DFT results

compound  space group  system  functional  remark  result  expt.
LaPdMnGe2  I-4m2  at a pressure of 20 GPa  HSE  doubtful  mean atomic volume 17 Å3/atom  -
CaAuPtGe2  I-4m2  -  r²SCAN  -  density of states within about 0.2 eV of the Fermi energy 0.401 states/eV per atom; ħω_p (directional average) 5.671 eV; in-plane Drude plasma frequency 5.513 eV; c-axis unscreened plasma energy 5.974 eV; direction-averaged ρλ 12.52 10⁻¹⁶ Ω m²; ρ0λ within the basal plane 12.43 10⁻¹⁶ Ω m²  -
CsCl-type AuMg  -  +0.75% biaxial strain parallel to (001)  HSE12+SOC  doubtful: the k-mesh, or the interpolation on it, may be too coarse  lowest ω_opt(Γ) (< 0 if imaginary) 198.4 cm^-1  -
Zr2SSeTe2  P3m1  -2% biaxial strain in the (0001) plane  rVV10  -  density of states within about 0.2 eV of the Fermi energy 0.271 states/eV per atom; strain energy per atom 7.028 meV/atom; average in-plane normal stress (+ tensile, − compressive) -1.958 GPa  -
LaY2InN  P4/mmm  -  PET-OMAD-S (machine-learned potential)  -  mean atomic volume 23 Å3/atom  -
Sr2Ca4TeSeS4  C2  -  PET-MAD-S 1.6 (machine-learned potential)  -  enthalpy of formation -2.3 eV atom⁻¹  -
KrCl2 (krypton dichloride)  P42/mnm  -  rVV10  -  C11 8.62 GPa; C12 9.74 GPa; C13 -1.02 GPa; C33 12.67 GPa; C44 -0.52 GPa  -
HfCuZn  P-6m2  -  RPA@r2SCAN  doubtful: it includes the strain energy of another functional's geometry  enthalpy of formation -0.1 eV atom⁻¹  -
TaRu  Cmmm  -  r²SCAN  -  unit-cell parameter a 6.123 Å; b-axis length 6.787 Å; length of lattice vector c 3.029 Å; mass per unit volume 14.88 g/cc; mean NN distance 2.703 Å; mean Ta–neighbor distance (14 nearest neighbors) 2.925 Å  TaRu (L1_0, P4/mmm): density 14.83 g/cm³
moganite (SiO2)  C2/c  +0.5% biaxial strain in the (010) plane  HISS  -  calculated band gap 8.8 eV  unstrained SiO2 (phase not stated): band gap 9.0 eV (indirect)
Ta2W3Ge  R-3m  -  r2SCAN+SOC  -  mean atomic volume 17 Å3/atom  -
In2Al3AsSb4  R3m  -  HSE  without LO-TO splitting  highest-frequency Γ mode without LO–TO splitting 333 cm^-1  -